Simulation summary

crystal; symmetry; theory; remark; result
SnZnBa; P63/mmc; r2SCAN; -; "lightness (L*) 69; colour parameter a* 11; colour coordinate b* 0.00; C* 11"
Ca2PBr; R-3m; r²SCAN+rVV10; -; "nearest-neighbour Ca–P distance 2.82 angstrom; nearest-neighbour Ca–Br distance 3.18 angstrom"
Sr2MgPt3Al4; P-4m2; r2SCAN; -; "width of the energy range where the principal components of Re ε differ in sign 0.00 eV; average interband ε₂ between 800 and 2500 nm 35"
CaFe2O4-type Y2SrO4; -; r²SCAN shifted to the HSE06 gap; -; "direct absorption edge (α = 1 μm⁻¹) 5.96 eV; calculated absorption onset energy minus bandgap 0.66 eV; direct absorption edge (α = 10 μm⁻¹) 6.46 eV; α_direct at λ = 589 nm 0.00 per μm; η_max of an ideal 0.5 μm thick solar cell (direct transitions only) 0.0 %"
Co4Hf3Ge2Si2; Immm; r2SCAN; -; volume per atom 14.1 A^3/atom
NaMn2O4; Pnma; r²SCAN+U; -; formation energy per atom -2.01 eV per atom
InTa(PO4)2; C2/m; r2SCAN; -; "me* along b 0.69 m0; electron m* at 15° relative to the a axis 3.6 m0; electron m* at 15° relative to the a–b plane normal 6.0 m0"
BiMnB2O6; P-1; r²SCAN+U; -; site-averaged Mn spin moment (incl. induced contributions) 4 μ_B
OsCa3Na3O8; R-3m; r2SCAN; -; "electric field gradient (EFG) Vzz at sodium nuclei 1.16 ×10²¹ V/m²; asymmetry parameter of the electric field gradient at Na 0.74; Na quadrupolar coupling magnitude 2.93 MHz; highest-frequency Na NQR line 1.59 MHz; electric field gradient (EFG) Vzz at calcium nuclei -6.09 ×10²¹ V/m²; asymmetry parameter of the electric field gradient at Ca 0.79"
Al2CO; P-4m2; r2SCAN; -; "m* of holes parallel to the (001) plane 0.52 m0; hole effective mass along c 7.2 m0"
Na5AuAs2; R-3m; r²SCAN shifted to the HSE06 gap; -; "calculated absorption onset energy minus bandgap 0.65 eV; direct absorption edge (α = 10 μm⁻¹) 1.99 eV; η_max of an ideal 0.5 μm thick solar cell (direct transitions only) 15.3 %"
Ba4SnAs4; P42/nmc; r²SCAN+rVV10; -; "electron DOS effective mass 1.2 m0; conduction-band effective DOS at room temperature 3.2e+19 per cm³; gap to the next-higher conduction band 0.40 eV; hole effective mass 0.98 m0; hole DOS mass mdh 2.0 m0; NV (300 K) 7e+19 per cm³"
ThKCsBr6; P-31c; r²SCAN+rVV10; -; "Bader volume averaged over Cs sites 40.0 Å^3; Bader volume averaged over K sites 22.4 Å^3; Bader volume averaged over Th sites 21.3 Å^3; Bader volume averaged over Br sites 45.3 Å^3"
Co2DyB2; I4/mmm; r2SCAN; -; worst-axis resistivity scaling figure of merit ρ0 × λ 18.7 ×10⁻¹⁶ Ω m²
V12Ge3Si; Pmmm; r2SCAN; -; "avg. Bader charge (V) 0.47 e; avg. Bader charge (Ge) -1.42 e; avg. Bader charge (Si) -1.45 e"
Rb2V3O8; P4bm; r²SCAN+U shifted to the HSE06 gap; -; "real part of the refractive index at 589 nm with the electric field perpendicular to c 1.94; n (E ∥ c, λ = 589 nm) 1.93"
V3K6Cl14; P3; HSE06; -; size of the largest magnetic moment inside any vanadium atomic sphere 2.55 μ_B
Ba2CeUSe6; P21/c; r²SCAN+rVV10; -; "Ce spin moment magnitude (with SOC) 0.97 μ_B; U spin moment magnitude (with SOC) 1.21 μ_B; net spin magnetic moment including spin–orbit interaction 0.06 μB per formula unit"
PuYRa2O6; Fm-3m; r2SCAN; -; magnetization M 0.00 μ_B/atom
ScY5P6; C2/m; r2SCAN; metallic, and in good metals electrons carry most of the heat; "ratio of bulk to shear moduli (K/G) 1.42; longitudinal acoustic velocity 6.49 km/s; transverse acoustic velocity 3.91 km/s; vm 4.32 km/s; θD 458 K; amorphous limit of the lattice thermal conductivity 1.0 W m-1 K-1"
Pd3Ag; Imm2; r2SCAN; -; "reflectance at a wavelength of 450 nm 57 %; reflectance at a wavelength of 550 nm 60 %; reflectance at a wavelength of 633 nm 63 %; reflectance at a wavelength of 650 nm 64 %"
Ga2Au3Y2; C2/m; r2SCAN; -; "unscreened Drude ħω_p 3.93 eV; minimum unscreened plasma energy over polarizations 2.44 eV; lowest plasmon frequency 13.07 eV; −ε′/ε″ (633 nm) 0.14; αs (opaque sample) 41 %; luminous transmittance T_lum for a 10 nm thin film 23 %"
Hg3PaSe2Br6; C2/m; r²SCAN+rVV10; -; electron effective mass 27.00 m0
AuLaSb; P63/mmc; r²SCAN+rVV10; -; "αs (opaque sample) 50 %; luminous transmittance T_lum for a 10 nm thin film 23 %; width of the energy range where the principal components of Re ε differ in sign 0.00 eV; average interband ε₂ between 800 and 2500 nm 17"
ordered Sr0.5Ca0.5ZnIn; P-3m1; r2SCAN; -; "abs. cross section per particle volume (small sphere in water, 400–700 nm) 22 μm²/μm³; abs. cross section per particle volume (small sphere in water, 700–1350 nm) 4.3 μm²/μm³"
Sn6Rh6Sr; Immm; r2SCAN; -; "Rh 4d PDOS per atom integrated over occupied states 8.4; occupied Rh 4d band center relative to the Fermi level -2.46 eV; Sn 5s PDOS per atom integrated over occupied states 1.4; occupied Sn 5s band center relative to the Fermi level -7.78 eV; Sn 5p PDOS per atom integrated over occupied states 2.6; occupied Sn 5p band center relative to the Fermi level -3.48 eV"
WCrMn2Fe2Al2; P-4m2; r2SCAN; -; volume per atom 13.6 A^3/atom
BiBa3As; P21/c; r²SCAN+rVV10; -; "As 4s PDOS per atom integrated over occupied states 1.8; mean energy of the filled arsenic 4s states measured from the valence band edge -8.84 eV; As 4p PDOS per atom integrated over occupied states 5.0; mean energy of the filled arsenic 4p states measured from the valence band edge -0.89 eV"
IrPtSn2; P-3m1; r2SCAN; -; "avg. Bader charge (Ir) -0.94 e; avg. Bader charge (Pt) -0.92 e; avg. Bader charge (Sn) 0.93 e"
SnIn2Au6; C2/m; r2SCAN; -; "avg. Bader charge (Au) -0.43 e; avg. Bader charge (In) 0.86 e; avg. Bader charge (Sn) 0.83 e"
Ac2MgGa7; P-4m2; r2SCAN; -; formation energy per atom -0.54 eV per atom
NbYGe; P4/nmm; r2SCAN; -; "electric field gradient (EFG) Vzz at yttrium nuclei -3.40 ×10²¹ V/m²; asymmetry parameter of the electric field gradient at Y 0.00; electric field gradient (EFG) Vzz at niobium nuclei 1.39 ×10²¹ V/m²; asymmetry parameter of the electric field gradient at Nb 0.00; Nb quadrupolar coupling magnitude 10.7 MHz; highest-frequency Nb NQR line 1.79 MHz"